DFT results

CaMn<sub>2</sub>Se<sub>3</sub> (P-3m1, No. 164) was studied in PBE+D2 (remark: not the ground state; doubtful: it includes the strain energy of another functional's geometry), where its formation energy from the elements equals -0.9 eV per atom.

Within PBE+D3(BJ), W4SeTe7 (Pm) is found to have a formation energy from the elements of -0.1 eV per atom.

Within DFT (PBEsol), TiWN (Cm, No. 8) (-2.25% (001) biaxial strain) is found to have a calculated band gap of 0.0 eV.

NiAl2 (Cmcm) was studied in DFT (PBEsol), where its calculated band gap equals 0.0 eV.

In6P5Sb (Cm) (+0.5% uniaxial strain along [100]) was studied in DFT (PBEsol), where its atomic volume equals 27 A^3/atom.

A sheet of BiSb<sub>3</sub>S<sub>6</sub> (+2% in-plane uniaxial strain perpendicular to the shortest lattice vector, other dimensions fixed) was studied in PBE0@PBE (remark: doubtful), where its IP equals 6.3 eV.

TiPBr (P3m1, No. 156) (-0.5% (0001) biaxial strain) was studied in PBE+D3(BJ) (remark: without LO-TO splitting), where its highest phonon wavenumber at q = 0 (without LO–TO splitting) equals 393 cm-1.

Within PBE+D3(BJ), Cu<sub>2</sub>ZnSnO<sub>4</sub> (P4mm, No. 99) (at 3 GPa) is found to have a N(E) within ~0.2 eV of E<sub>F</sub> of 0.332 states/eV per atom.

Within DFT (PBEsol), Mn<sub>2</sub>SeTe (Cm, No. 8) (-1% (010) biaxial strain) is found to have a first-shell Te bond distance (max.) of 2.671 angstrom and an out-of-plane strain ε<sub>⊥</sub> for the (010) orientation of 0.988 %.

Within DFT (PBEsol), a sheet of In<sub>2</sub>SeS (isotropic in-plane strain of +2.4%) is found to have an avg. NN distance r<sub>NN</sub> of 2.598 angstrom, a z<sub>max</sub> − z<sub>min</sub> of the atomic positions of 5.144 angstrom, a minimum first-shell coordination distance d<sub>min</sub> of In of 2.556 angstrom and a first-shell In bond distance (max.) of 2.773 angstrom.

Within SevenNet-l3i5 (machine-learned potential), MgZrRuZn (F-43m, No. 216) is found to have a G<sub>H</sub> of 18.40 GPa, a Hill-averaged Young's modulus of 52.15 GPa, a single-crystal elastic constant C11 of 112.4 GPa, a single-crystal elastic constant C12 of 101.2 GPa, a single-crystal elastic constant C44 of 38.52 GPa and a Poisson's ratio ν<sub>H</sub> in the Hill approximation of 0.417.

Within PBE+D3(BJ), Sn<sub>2</sub>SSe<sub>3</sub> (C2/m, No. 12) (-1% (100) biaxial strain) (remark: doubtful) is found to have a harmonic mean of the directional hole effective masses of 0.462 m0.

Cu<sub>2</sub>S (Pn-3m, No. 224) was studied in DFT (PBE), where its formation energy from the elements equals -0.1 eV per atom. In experiments on Cu2S (phase not stated), the formation enthalpy is -0.28331 eV/atom (298 K).

W<sub>3</sub>SnSSe<sub>7</sub> (P3m1, No. 156) was studied in DFT-LDA, where its N(E) within ~0.4 eV of E<sub>F</sub> equals 0.174 states/eV per atom.

Within DFT (PBEsol), Hf<sub>4</sub>ZrN<sub>5</sub> (I4/mmm, No. 139) (-2% (001) biaxial strain) is found to have an atomic volume of 11 A^3/atom.

Within rSCAN, TaGe (F-43m, No. 216) is found to have an atomic volume of 25 A^3/atom.

TiCrO<sub>4</sub> (Pmn2<sub>1</sub>, No. 31) (shear strain of +0.75% between the [010] and [001] directions) was studied in HSE06 hybrid DFT, where its maximum atom-resolved spin moment equals 1.736 μB.

Within DFT-LDA, SrFe<sub>2</sub>PbO<sub>6</sub> (P4/mmm, No. 123) (at 4 GPa) is found to have a N(E) within ~0.2 eV of E<sub>F</sub> of 0.350 states/eV per atom, a spin polarization near the Fermi level of -8.86 % and a maximum atom-resolved spin moment of 2.414 μB.

HfTiO<sub>4</sub> (F-43m, No. 216) was studied in r2SCAN meta-GGA, where its calculated band gap equals 4.5 eV. When HfTiO4 (orthorhombic, Pbcn) is measured, the optical gap is 3.42 eV (nanostructure, nanocrystalline sputtered film, allowed indirect transition, optical transmission).

Cu3PAs (Pmm2) was studied in DFT (PBE), where its atomic volume equals 17 A^3/atom.

Within DFT (PBE), Zr<sub>2</sub>TiPdSi<sub>4</sub> (Pm, No. 6) (-3.6% (001) biaxial strain) is found to have an atomic volume of 16 A^3/atom.

SnGe<sub>3</sub>Se<sub>3</sub>Te (Pm, No. 6) (-0.75% uniaxial strain parallel to [010]) was studied in rev-vdW-DF2 (remark: doubtful), where its electron effective mass equals 0.24 m0.

Within DFT (PBEsol), In<sub>2</sub>O<sub>3</sub> (C2/m, No. 12) (-1% (100) biaxial strain) (remark: doubtful) is found to have a harmonic mean of the directional hole effective masses of 3.102 m0.

ScGe<sub>2</sub>SbTe<sub>5</sub> (P3m1, No. 156) (-1.2% (0001) biaxial strain) was studied in GW (G0W0 from PBE), where its calculated band gap equals 0.6 eV.